| crystal | space group | system | functional | remark | computed smallest direct gap [eV] | measured |
|---|---|---|---|---|---|---|
| yttrium gallium selenide (YGaSe3) | P3m1, trigonal | atomically thin sheet, thickness 1 layer | HSE06@PBE | - | 0.853 | - |
| ZnSiN2 (zinc silicon nitride) | R3m, rhombohedral | (11-20)-oriented surface, 6.1 Å thick | optB88-vdW | - | 1.623 | - |
| orthorhombic perovskite barium cerate | Pnma, orthorhombic | (001)-oriented surface, 9.3 Å thick | r2SCAN meta-GGA | - | 2.184 | bulk BaCeO3 (Pnma): optical gap 3.1 eV (powder, onset of absorption edge, air-annealed, optical transmission) |
| ZrSnSSe3 | Cm, monoclinic | atomically thin sheet, number of layers: 2 | DFT-LDA | - | 0.827 | - |
| WMoO4Br4 | Pm | - | HSE06@PBE | - | 2.236 | - |
| TiGeO4 | Cmmm | (010) surface, 13.0 Å film | HSEsol | - | 2.833 | - |
| InGaSbAs | R3m, rhombohedral | (11-20)-oriented surface, 6.5 Å thick | DFT-LDA | doubtful: the gap is so narrow that the bands may be crossed or inverted | 0.414 | - |
| Na3Cl2I | P-3m1, trigonal | - | HSE06 hybrid DFT | - | 4.024 | - |
| bismuth indium selenide (BiInSe3) | C2/m, monoclinic | - | r2SCAN+D3(BJ) | - | 0.630 | - |
| AlNbO4 | Cmmm | (010) surface, 12.9 Å film | DFT-LDA | - | 1.528 | - |
| In3PAsSb | P3m1 | (11-20) surface, 4.4 Å film | DFT (PBE) | - | 1.685 | - |
| PbSe (lead selenide) | - | thin film exposing the (001) face, ~9 Å thick, outermost Pb replaced by Mg | revPBE | - | 0.724 | - |
| copper gallium bromide (CuGaBr4) | P2/m, monoclinic | atomically thin sheet, number of layers: 3 | PBEsol+D3(BJ) | - | 0.212 | - |
| SiGe | Pmma, orthorhombic | (001)-oriented surface, slab thickness 22.4 Å, H-passivated | DFT (PBEsol) | - | 0.625 | - |
| indium copper oxide (InCu3O2) | R-3m, rhombohedral | (0001)-oriented surface, 6.5 Å thick | DFT (PBEsol) | - | 0.889 | - |
| Hf3SSe5 | Cm, monoclinic | atomically thin sheet, thickness 1 layer | HSE06@PBE | - | 1.597 | - |